When SnKH(010) surface (P21/m, no. 11) (9.2-Å-thick slab) is calculated with r2SCAN, the ionization potential (IP) is 3.14 eV.
When a neutral Nb vacancy (site 3 of 3) in VNb3TaN5 (P3m1, no. 156) (40-atom simulation cell, with respect to the elemental phases) is calculated with r2SCAN+D3(BJ), the ΔEf is 4.27 eV.
We ran r2SCAN on ordered Hf0.5Zr0.5WC2(010) surface (C2/m, no. 12) (7.9-Å-thick slab) and found that its E_surf is 3.05 J/m^2.
We ran HSE06 on NiCo6Ti5(001) surface (Immm, no. 71) (11.8-Å-thick slab) (remark: doubtful: it includes the strain energy of another functional's geometry) and found that its E_surf is 2.57 J/m^2.
We ran HLE17 on AgPdF4(001) surface (P21/c, no. 14) (11.2-Å-thick slab) and found that its electron affinity (EA) is 8.75 eV.
We ran r2SCAN on Al substituting for As (site 2 of 3) in La2Co3CuAs4 (P-4m2) (25% Al) and found that its unit-cell edge length a is 4.145 angstrom, its c-axis length is 9.962 angstrom, its average of the 4 shortest interatomic distances from the doping site is 2.401 angstrom and its ΔV_atom/V_atom is -0.456 %.
When an In atom occupying a Zn lattice site in AlZnCuPd (P4mm, no. 99) (substituted fraction x = 1/8) is calculated with HSE06 (remark: doubtful), the substitution energy is 0.27 eV.
We ran r2SCAN on a Nb atom occupying a Ti lattice site in Ti2Zr5N7 (I4/mmm, no. 139) (with 25% niobium) and found that its density of states N(E) averaged over approximately EF ± 0.4 eV is 0.388 states/eV per atom.
We ran r2SCAN on the (100) surface of Ag7In3 (C2/m) (14.6 Å film) and found that its E_surf is 0.81 J/m^2.
We ran r2SCAN on HgCd2SSe2(100) surface (Cmc21, no. 36) (12.8-Å-thick slab) and found that its E_surf is 0.32 J/m^2.
We ran HSEsol on the (110) surface of MnFePtNi3 (P4mm) (3.7 Å film) and found that its work function is 4.54 eV.
We ran PBEsol on AlPtMnTi(110) surface (F-43m, no. 216) (6.3-Å-thick slab) and found that its calculated band gap Eg is 0.00 eV.